Calculated properties

* reaction WOCl4(g) + 1/2 (CH3)2NNH2(g) → W(s) + CO(g) + 1/2 N2(g) + 4 HCl(g): rev-vdW-DF2 (remark: this method missed its lab check, putting depositions too far uphill) electronic reaction energy 3.23 eV, reaction free energy with each gas at 1 bar (200 °C) 0.08 eV, reaction free energy with each gas at 1 bar (300 °C) -0.48 eV, reaction free energy with each gas at 1 bar (400 °C) -1.03 eV
* reaction Ni(CH2CHCH2)2(g) + H2(g) → Ni(s) + 2 CH3CHCH2(g): RPBE//rev-vdW-DF2 (remark: this method missed its lab check, putting depositions too far uphill) electronic reaction energy -1.68 eV, reaction free energy with each gas at 1 bar (200 °C) -1.75 eV, reaction free energy with each gas at 1 bar (300 °C) -1.80 eV, reaction free energy with each gas at 1 bar (400 °C) -1.85 eV
* reaction Co(iPr-amd)2(g) + 24 H2O(g) → Co(s) + 12 CO2(g) + 4 HCN(g) + 39 H2(g), iPr-amd: N,N'-diisopropylacetamidinate: rev-vdW-DF2 (remark: this method missed its lab check, putting depositions too far uphill) electronic reaction energy 21.38 eV, reaction free energy with each gas at 1 bar (200 °C) -3.14 eV, reaction free energy with each gas at 1 bar (300 °C) -6.67 eV, reaction free energy with each gas at 1 bar (400 °C) -10.31 eV